Calculated properties

Compound, Case, Method, Remark, Average length of the bonds undergoing the stretching vibration [Å]
hydroxylated (101) face of α-cristobalite SiO2 with 4.9 OH nm⁻² present as single silanols, "band of the symmetric Si-O stretch of O bonded to two Si (mixed with the symmetric Si-C stretch of CH3 bonded to Si; motion of the slab's own bonds; one mode per cell) at the reacting site after the step O-H* + SiMe2(NMe2)2 → O-SiMe2(NMe2)* + HNMe2, 1.6 nm² supercell", PBEsol, the product may have lower forms, 1.636
"otherwise clean Si(001)-2×1, with its top layer of Ge", "band of the antisymmetric Si-H stretch of SiH2 bonded to two Ge (one mode per cell) at the reacting site before the step SiH2* → SiH* + H* (bridging neighbouring atoms of two dimers in one row (Ge and Ge)), 2.4 nm² cell", PBEsol, -, 1.508
β-Si3N4(0001) with 6.0 NH2 and 6.0 NH per nm², "band of the Si-N stretch of NH2 bonded to Si (mixed with the motion of the slab's own bonds; 5 modes per cell) at the reacting site before the step N-H* + Hf(NEtMe)4 → N-Hf(NEtMe)3* + HNEtMe, 1.5 nm² cell", rev-vdW-DF2, -, 1.741
"Ru(0001), with a quarter layer of O in hcp hollows (2×2)", "band of the symmetric Ru-O stretch of O bonded to Al and three Ru (one mode per cell) at the reacting site after the step AlMe3 → AlMe2* + Me*, 1.0 nm² supercell", PBEsol, the product may have lower forms, 2.105